We ran r2SCAN meta-GGA on TmYb$_{2}$B$_{2}$O$_{6}$ (C2/m) and found that its sizes of spin moments without the 4f moments of Tm (with spin-orbit coupling, Yb) is 0.14 μB.
We ran r2SCAN meta-GGA on TaTmEu$_{2}$O$_{6}$ (C2/m) and found that its sizes of spin moments without the 4f moments of Tm (with spin-orbit coupling, Eu) is 6.66 μB and its net spin moment without the 4f moments of Tm (with spin-orbit coupling) is 13.96 μB per formula unit.